DFT results

According to SCAN, the (110) face of zinc-blende gallium monoarsenide (16.1 Å slab) has an EA of 4.0 eV. As measured, the (110) surface of GaAs (F-43m) has an electron affinity of 4.07 eV (single crystal, (110) face, photoelectric threshold minus gap). According to r2SCAN, a N atom occupying a C lattice site (site 2 of 2) in tin monocarbide (space group P6₃mc) (with 6.25% nitrogen) has an a-axis lattice constant of 3.572 angstrom, a length of lattice vector c of 11.68 angstrom, an average of the 4 shortest interatomic distances from the doping site of 2.204 angstrom and a relative change in volume per atom of 0.264 %. At the PBE level, Pt₁₀AuAlAsP (space group Pmm2) shows a formation energy of -0.3 eV per atom. At the PET-MAD-S 1.6 (machine-learned potential) level, InMo (space group Pm-3m) shows a mixing enthalpy (reference states: Mo and In, both in space group Im-3m) of 602.8 meV/atom.